Crystal	Space group	Case	Theory	Work function [eV]
tantalum molybdenum selenide (TaMo₃Se₈)	-	neutral vacancy on the Se sublattice (site 2 of 4) in a sheet, 36-site supercell	r2SCAN meta-GGA	5.50
In₆PSb₅ (101̄0) surface	P3̄m1	7.3 Å thick layer	r2SCAN meta-GGA	4.25
gold monosulfide (AuS)	-	(101̄0) surface slab, ca. 10 Å thick	revPBE	5.48
Pt2Mo-type VNi2	Immm	(010) surface, 8.8 Å film	DFT (PBE)	4.51